CsBaCl3 (space group P4/mbm) (on the lattice of CsSrCl3) was studied in PBEsol, where its lowest optical phonon at the zone centre (negative if imaginary) equals -50.94 cm⁻¹, its mean electronic relative permittivity equals 2.831, its long-wavelength refractive index (mean over directions) equals 1.683 and its birefringence (extraordinary less ordinary index) equals 0.038.
Cd$_3$Sn$_2$SSe$_4$ (space group R3m, #160) was studied in PBEsol, where its lowest optical phonon at the zone centre (negative if imaginary) equals 41.32 cm⁻¹.
Within rVV10, TaTi$_2$S$_5$Se (space group P3m1, #156) (pressure: 1.5 GPa) is found to have a lowest optical phonon at the zone centre (negative if imaginary) of 31.08 cm⁻¹.
Ga4SiGe3O14 (space group R-3m) was studied in MACE-MPA-0 (machine-learned potential), where its lowest optical phonon at the zone centre (negative if imaginary) equals -154.2 cm⁻¹.
WC-type ZrSe was studied in BEEF-vdW, where its lowest optical phonon at the zone centre (negative if imaginary) equals 222.4 cm⁻¹.
Within HSE06, TaSi (space group Pnma, #62) is found to have a lowest optical phonon at the zone centre (negative if imaginary) of 101.8 cm⁻¹.
Within MACE-MPA-0 (machine-learned potential), TiZrOSe (space group P$\bar{6}$m2, #187) is found to have a lowest optical phonon at the zone centre (negative if imaginary) of 91.38 cm⁻¹.
SrZnSn (space group P63/mmc) was studied in PET-OMat-S (machine-learned potential), where its lowest optical phonon at the zone centre (negative if imaginary) equals 20.66 cm⁻¹.
Ga$_4$BSb$_5$ (space group Imm2, #44) was studied in r2SCAN, where its lowest optical phonon at the zone centre (negative if imaginary) equals 50.81 cm⁻¹.
Within r2SCAN+D3(BJ), ZnYAsS (space group R$\bar{3}$m, #166) is found to have a lowest optical phonon at the zone centre (negative if imaginary) of 58.91 cm⁻¹.
NiPt$_2$Ta (space group I$\bar{4}$m2, #119) was studied in HSE06, where its lowest optical phonon at the zone centre (negative if imaginary) equals 117.2 cm⁻¹.
Ag5Cu4 (space group I4/mmm) was studied in PBEsol, where its lowest optical phonon at the zone centre (negative if imaginary) equals 85.81 cm⁻¹.
Within HSE06, HgZn4SeTe4 (space group Cm) (+1.5% biaxial strain in the (001) plane, other dimensions held) is found to have a lowest optical phonon at the zone centre (negative if imaginary) of 31.22 cm⁻¹.
Within PBEsol, Ta$_2$Si (ditantalum silicide) (space group I4/mcm, #140) ((110) biaxial strain, ε = +2.4%) is found to have a lowest optical phonon at the zone centre (negative if imaginary) of 93.35 cm⁻¹.
Within SevenNet-0 (machine-learned potential), In3AlN3P (space group P3m1) is found to have a lowest optical phonon at the zone centre (negative if imaginary) of 45.56 cm⁻¹.
Within MACE-MPA-0 (machine-learned potential), thortveitite-type In2Ge2O7 (space group C2/m) (remark: doubtful: the result may have an error that comes from the set-up or the analysis) is found to have a lowest optical phonon at the zone centre (negative if imaginary) of -34.38 cm⁻¹.